First-principles data

compound  space group  system  method  remark  result
wurtzite ZnO  P63mc  vacancy on O's site, charge +2, no free-carrier scattering, 1e20 defects/cm³, averaged over directions  PBEsol (partly with r²SCAN force constants) + T-matrix and Boltzmann transport  the same calculation in r2SCAN missed its lab check on dopants that give free carriers; the defect's scattering is probably a little low; a lower structure may have been missed; this charge state may not be the stable one  loss of lattice thermal conductivity (LTC) at 300 K 43 %; increase in thermal resistivity at 300 K 16 m K/kW
α-cristobalite SiO2(101) with 4.9 single silanols per nm²  -  gain peak (mostly the bend of OH bonded to Si) in the infrared difference spectrum (after less before, reacting groups only, field normal to the surface, 20 cm-1 line width) of the step O-HfCl3* + NH3 → O-HfCl2(NH2)* + HCl (earlier: HfCl4 binds at O-H and loses Cl as HCl), 1.6 nm² cell  r²SCAN+rVV10  such values missed their lab check in r2SCAN+rVV10; the product may have lower forms  harm. freq. 1153 cm-1
zincblende Si₀.₅Ge₀.₅  -  H–O complex (Hᵢ–Oᵢ), an ordered alloy, charge 0, spin 1/2, about Cs symmetry, nucleus: H with 1 Si at 1.52 Å, part of the defect, 4.59 Å from the atom with the most spin  r²SCAN on HSE06 geometries  this charge is never the stable one  ¹H isotropic hyperfine coupling constant 2.35 MHz; T(¹H) (A∥ = A_iso + 2T) 0.56 MHz; Voronoi spin population of the atom 0.006 electrons
the gas-phase ligand exchange BCl3 + BH3 → BHCl2 + BH2Cl  -  -  CCSD(T)//ωB97X-D3(BJ)  not checked against measurements  enthalpy of the singlet transition state for step 1 of 2 relative to the separated reactants at 298 K -2.8 kJ/mol